Calculated properties

compound & space group & system & method & result \\
\hline
Gd2O2Se & P-3m1 & +1.5% uniaxial strain along [0001], other dimensions held & GGA-PBEsol & minimum optical phonon frequency ω$_{min}$ at the Γ point (imaginary modes negative) 100.3 cm-1 \\
Hf3V3Al6C10 & P-3m1 & - & GGA-PBEsol & mass density 6.730 g/cm3; average nearest-neighbor distance 2.067 Å; length of lattice vector a 3.262 Å; lattice constant c 25.97 Å; mean bond length between the V site and its 6 nearest neighbours 2.210 Å \\